Calculated properties

We ran rev-vdW-DF2 on C6H6 adlayer/β-Mo2N(001) (Mo/N-terminated) (in-plane cell area 1.08 nm²) (remark: not checked against measurements; at best metastable in rev-vdW-DF2) and found that its coverage-averaged adsorption energy at 2.8/nm², per adsorbate, negative when stable is -1.71 eV.